Computed values

- (10-11)-oriented ThSi$_3$N surface [No. 164]: r2SCAN meta-GGA (remark: may be polar) surface energy γ 1.2 J/m2